First-principles data

[r²SCAN] Sn₄CuNiCa₂ (010) (Amm2), 8.7 Å thin film: vacuum work function = 3.74 eV
[r²SCAN+rVV10] ZnNiRh₄ (010) (C2/m), 7.9 Å thin film: vacuum work function = 4.31 eV
[GGA-PBEsol] TiSe₂ (001) (Fd3̄m), 10.0 Å thin film: vacuum work function = 5.44 eV
[r²SCAN+SOC] Pd₂Nb₅ (100) (I4/mmm), 4.9 Å thin film: vacuum work function = 3.76 eV
[r²SCAN] Nb₄N₅ (110) (I4/m), 14.5 Å thin film: vacuum work function = 3.42 eV
[r²SCAN] AuRa₂O₃, (001) thin film, thickness t ≈ 13 Å (ordered-cell indices), Sr substitution at the outermost Ra sites: vacuum work function = 2.12 eV
[DFT-LDA] Sc5Ir4Pd (P4/mmm), (110) surface, 4.5 Å film: vacuum work function = 3.56 eV
[TM] Cu₂AuRh (110) (P4/mmm), 3.9 Å thin film: vacuum work function = 5.17 eV
[HSE] ZnPtSr (112̄0) (P6̄m2), 6.5 Å thin film: vacuum work function = 3.24 eV
[mBEEF] NiCo₃ (100) (Pmmn), 6.0 Å thin film: vacuum work function = 4.83 eV
[HSE] NiPt₂Ge₄ (112̄0) (R3̄m), 5.9 Å thin film: vacuum work function = 4.77 eV
[r²SCAN] rock-salt GaTe (001), 14.5 Å thin film (remark: doubtful): vacuum work function = 4.70 eV